gaseous InMeCl2, name: dichloro(methyl)indium
functional: binary-encounter-Bethe (BEB) theory on Hartree-Fock orbitals with an ωB97M-V threshold
remark: this method missed its lab check
total electron-impact ionization cross section at the peak: 12.7 Å²

a-In-Zn-O (cation ratio In:Zn = 1:2), O atom (bonded to 4 Zn at 1.90 to 2.12 Å), defect-free, quenched sample 4
functional: r2SCAN with semicore states
remark: such values missed their lab check; a learned potential made the glass
¹⁷O QCC (C_Q): -3.01 MHz

a-Ga-Zn-O (cation ratio Ga:Zn = 5:1), Ga atom (bonded to 4 O; 2.46 Å from the defect) at interstitial H (charge +1; as a hydroxyl; nearest metals Ga at 2.5 Å, Ga at 2.5 Å, Ga at 2.8 Å, Zn at 3.1 Å and Zn at 3.3 Å)
functional: LAK on r2SCAN geometries
remark: such values missed their lab check; a learned potential made the glass
C_Q (e²qQ/h) of ⁷¹Ga: 19.8 MHz

H-Si(100) surface (2×1, 1 H on each dimer atom), etch step F2(g) → F (on a further Si) + F (on the site's neighbour Si), with none of the surface's bonds parted (the first reaction of F2 near the Si-Si back bond of (*Si)2(*SiH)SiH; doped with P; P in place of a subsurface Si, two bonds from the site), 1.18 nm² cell
functional: rev-vdW-DF2//r2SCAN+rVV10
remark: not checked against measurements; a state is metallic, and so sensitive to the k-mesh; for very heavy doping, and the dopant's effect is uncertain by about 0.1 eV
product energy minus the sum of the isolated reactant energies: -5.23 eV

the gas-phase dissociative electron attachment e⁻ + Sc(NH2)(OiPr)2 → Sc(OiPr)2⁻ + NH2
functional: r2SCAN-D4//ωB97X-D3(BJ)
remark: not checked against measurements
thermochemical threshold at 0 K: 3.54 eV

Na2Si2O5 glass, reaction Si-O + HF → Si-F + H-O of one molecule with one Si-O bond, at one 1.57 Å bond picked for a low transition state, with the attacked Si bonded to 4 O, and the leaving O to 1 Si and 3 Na at angles of 94°, 99° and 127° to the bond, at the transition state
functional: r2SCAN+rVV10
remark: a learned potential made the glass; other bonds change too; the attacked bond doesn't fully break; a higher saddle may lie on the way
net Bader charge of the silicon atom under attack: 3.24 e
AIM charge on the departing oxygen atom: -1.50 e
Bader effective charge of the F atom originating from the molecule: -0.86 e
AIM charge on the hydrogen atom being transferred: 0.66 e

a-In-Ga-O (cation ratio In:Ga = 1:5), O atom (bonded to 2 In and 1 Ga; 2.92 Å from the defect) at an O vacancy holding one H (charge +1; as H on metal; the missing O was bonded to 1 In and 2 Ga; nearest metals Ga at 1.7 Å, Ga at 1.8 Å, In at 2.6 Å, Ga at 3.3 Å and In at 3.7 Å)
functional: r²SCAN
remark: not checked against measurements; a learned potential made the glass; without the cell's charged background, about 0.2 eV higher per unit of positive charge; with the core hole its sign may differ
initial-state O 1s core-level shift (CLS) from the mean O binding energy in the defect-free film: -0.44 eV
O 1s binding energy shift in the initial-state approximation, relative to the same atom without the defect: 0.01 eV

quartz (silicon dioxide) [P3221], pair made of a substitutional Ga impurity at the Si site and a substitutional As impurity at the Si site (Ga_Si–As_Si), charge +1, spin 1/2, about C1 symmetry, nucleus: As with 4 O at 1.65 to 1.68 Å, part of the defect, 4.39 Å from the atom with the most spin
functional: r2SCAN on HSE06 geometries
remark: HSE06, which gave the structure, may spread the hole too far
⁷⁵As NQCC: -38.7 MHz
Voronoi spin population of the atom: 0.000 electrons

AlN (aluminum nitride), pair made of a substitutional Mg impurity at the Al site and a substitutional Ge impurity at the Al site (Mg_Al–Ge_Al), charge +1, spin 1/2, about Cs symmetry, nucleus: N with 3 Al at 1.91 Å and 1 Mg at 2.20 Å, with the most spin
functional: HSE
atomic p spin population ρ_p (PAW sphere): 0.429 electrons

atomic oxygen occupying a subsurface interstice of the stepped Rh(211) facet, the most weakly bound atom of an adsorbed layer of 9.9 O atoms/nm² (7 per cell), with the others left on the surface, most stable site 2.15 to 4.3 Å deep
functional: BEEF-vdW on rescaled rev-vdW-DF2 geometries
remark: the same calculation in rev-vdW-DF2 missed its lab check on pure metals
energy relative to the O adatom: 1.83 eV

cubic rocksalt (B1) ZnO with sodium and gallium substituting 4.17% and 4.17% of the cations, respectively, stress-free, one quasi-random Zn44Na2Ga2O48 cell
functional: DFT-LDA
remark: the same calculation in r2SCAN+rVV10 missed its lab check
energy referenced to the wurtzite polymorph: 179.2 meV per formula unit

Al(CH3)2 on Al-terminated θ-CuAl2(001) at a dmap precoverage of 2.2 per nm², 1.83 nm² cell, dmap: 1-dimethylamino-2-propoxide
functional: rev-vdW-DF2
remark: the surface itself rearranges
net Bader charge of the adsorbate: 0.11 e
work-function difference between the surface with and without the adsorbate: 0.35 eV
highest adsorbate normal-mode frequency (harmonic approximation): 3011 cm^-1

Al on Si's site with added H near the interface of nitrided SiO2 on the polar faces of 4H-SiC, 0.5 Å into the 4H-SiC from interface 1, the Si face, (0001), of 4H-SiC against nitrided SiO2
functional: HSE
remark: one site in one model; its depth differs with its charge; this method missed its lab check
0/-2 trap level above the valence band edge of 4H-SiC: 2.29 eV

surface reaction CHCC* → CH* + C2* over Al-terminated D0_23-ZrAl3(110)
functional: rev-vdW-DF2
stretched C–C distance of the dissociating bond in the transition state: 1.95 Å
imaginary frequency of the transition state (magnitude, rigid slab): 375 cm^-1
net atomic Bader charges summed over the adsorbate in the transition state: -3.98 e
zero-point energy correction to the forward activation energy: -0.07 eV

SiCl3OCH(CH2N(CH3)2)(CH3)* → dmap* + SiCl3* step on NiSi(010) (Ni/Si termination, axes b < a < c), dmap: 1-dimethylamino-2-propoxide
functional: RPBE//rev-vdW-DF2
remark: not checked against measurements; the surface itself rearranges; may include a sideways shift of the top layer, which this method favours
reaction energy at infinite separation of the adsorbed species: -0.15 eV

single interstitial Sn atom in a-TiN, relaxed from the largest voids, mean over sites
functional: r²SCAN
remark: this method missed its lab check; a learned potential made the glass; the glass settled further at some sites; an estimate, as the glass settled further at some sites; single hops understate the barrier to diffusion
saddle-point energy of the lowest-barrier hop relative to bulk Sn: 4.55 eV

tetragonal Pt2Si (diplatinum silicide) [I4/mmm], in shear on (010) along [100], other stresses relaxed
functional: r²SCAN
minimum eigenvalue of the acoustic tensor at 3.9% shear strain: 29.7 GPa

Hf(NMe2)4 adsorbed on fluorinated anatase TiO2(001), with 4.7 terminal F per nm², coverage 0.78 per nm², reacted: split into HfC6H18N3 (on F, O and Ti) and C2H6N (on Ti), 1 Hf-N bond opened
functional: ωB97M-V//r2SCAN+rVV10
remark: not checked against measurements; the real surface's reconstruction is left out; other products may be lower
E_ads for reactive adsorption from the gas phase (negative if exothermic): -3.72 eV

amorphous Ga-Zn oxide (Ga:Zn = 1:2), O atom (bonded to 2 Ga and 1 Zn; 3.98 Å from the defect) at interstitial H (charge +1; as a hydroxyl; nearest metals Zn at 2.3 Å, Zn at 2.4 Å, Ga at 2.5 Å, Zn at 2.5 Å and Zn at 2.5 Å)
functional: r²SCAN
remark: such values missed their lab check; a learned potential made the glass
¹⁷O QCC (C_Q): 5.80 MHz
asymmetry η_Q of the quadrupole coupling tensor: 0.47

Si0.5Ge0.5(100)-(2×1):Cl with one Cl per dimer atom, Hf atom (bonded to 4 N, and to Cl of the surface) of intact adsorbed Hf(NMe2)4, coverage 0.82 per nm²
functional: PBEsol ΔSCF on r2SCAN+rVV10 geometries
remark: its lab check passed, but had no case like this; one random arrangement of the alloy; its calibration, in a metal, may not carry over; at best metastable, as a reacted form is lower; less sure for a transition metal in a compound
Hf 4f7/2 core-level binding energy (CLBE, from the surface's pre-adsorption vacuum level, aligned to one measured peak): 20.74 eV

Si3H8 adsorbed on Si-terminated CoSi2(111) precovered with 2.7 Me-amd per nm², 1.49 nm² cell, Me-amd: N,N'-dimethylacetamidinate
functional: optB88-vdW//rev-vdW-DF2
remark: the same calculation in rev-vdW-DF2 missed its lab check on clean surfaces; the layer has a lower arrangement that the search missed; the clean surface's cell may differ in width
ΔΔE_ads vs. clean surface (positive = weaker binding): -0.06 eV

monoclinic hafnia, pair made of an O-site vacancy and a substitutional N impurity at the O site (V_O–N_O), on the O site with 4 Hf neighbours at a mean 2.20 Å and the O site with 4 Hf neighbours at a mean 2.20 Å, net spin 1 μB at charge 0 and 0 μB at charge -1, in a metastable form at charge 0
functional: DD-r2SCAN
remark: such values missed their lab check
emission FWHM at 0 K for electron capture in charge state 0: 0.48 eV

hexagonal TaN (tantalum mononitride) [P-6m2], vacancy-assisted La migration, on Ta's site, paired with a vacancy of Ta
functional: r²SCAN
remark: a structure wasn't relaxed in its final electronic state
lanthanum Bader net charge in the minimum-energy state: 1.42 e
magnetic moment of the lanthanum atom in the minimum-energy configuration: 0 μB
defect-induced volume change upon relaxation, lowest-energy state: 6.8 Å^3
nearest lanthanum-nitrogen separation in the lowest-energy state: 2.32 Å

hydrogen adatom on Si-terminated Mo3Si(110) bearing 14.8 preadsorbed hydrogen atoms per square nanometre, 1.35 nm² cell
functional: rev-vdW-DF2
remark: this method missed its lab check on clean surfaces
formation energy relative to H2(g): -0.20 eV
ΔΔE_ads vs. clean surface (positive = weaker binding): -0.11 eV